Simulation summary

CuTiGe in I4/mmm, (001) surface, 13.0 Å film by HSE12 → calculated electronic band gap 0.00 eV
(11-20)-oriented HgGe$_2$S$_2$ surface in R-3m, 7.1 Å film by optB88-vdW → E$_{vac}$ − E$_F$ 4.24 eV
InGa4PSb4 in R3m by DFT-PBEsol → bulk modulus B 53 GPa
HfPtTe$_4$ in P-3m1, neutral tellurium vacancy (V$_{\mathrm{Te}}$) (next to 3 Hf), 24-atom cell by HISS → electronic DOS in a window of about ±0.4 eV centered on the Fermi energy 0.162 states/eV per atom
(001)-oriented CaGa$_2$Al surface in Pnma, 16.7 Å film by DFT-PBEsol → E$_{vac}$ − E$_F$ 3.85 eV
Ta$_4$AlC$_3$ in P6$_3$/mmc, substitutional magnesium on the tantalum site (Mg$_{\mathrm{Ta}}$) (6-fold site), 4.17% Mg by DFT-PBEsol → electronic DOS in a window of about ±0.4 eV centered on the Fermi energy 0.245 states/eV per atom
Rb$_2$Te$_5$ in C2/m, neutral rubidium interstitial (Rb$_{\mathrm{i}}$), 28-atom cell, Rb-rich by DFT-r2SCAN (remark: doubtful) → energy of formation -0.36 eV
Mo2IrPt5 in Amm2 by DFT (LDA) → atomic volume 14.6 A^3/atom
Ca2Sc2AlZn7 in P21, middle pair by MS-PBEl (remark: doubtful: it includes the strain energy of another functional's geometry) → pair binding energy (negative = bound) 0.003 eV
HfTa$_2$Mn$_3$, (110)-oriented slab, about 9 Å thick, with Fe for the outermost Mn by DFT-r2SCAN → electronic DOS in a window of about ±0.2 eV centered on the Fermi energy 0.586 states/eV per atom, spin polarisation of the electronic states near the Fermi level -40.22 %, maximum site-projected spin moment 2.126 μ_B
(001)-oriented Ni$_3$P surface in Cmcm, 16.4 Å film by HISS → E$_{vac}$ − E$_F$ 4.31 eV
VNi3 in Pmmn, (100) surface, 8.1 Å film by DFT-r2SCAN → E$_{vac}$ − E$_F$ 5.00 eV